First-principles data

| Formula | Space group | Case | Functional | Remark | Result |
|---|---|---|---|---|---|
| Ba13Sn8Si6As22 | I-42m, #121 | substitutional Mn on the Sn site, in the growth that favours it most | r2SCAN+rVV10 with HSE06 band edges | - | defect formation energy of the 0 charge state for E_F at the valence band edge 1.07 eV |
| 6H-perovskite Ba3InRu2O9 | - | neutral Ru-site vacancy, Ru-rich | r²SCAN | ends as In on Ru's site beside a vacancy of In | E_f 3.2 eV |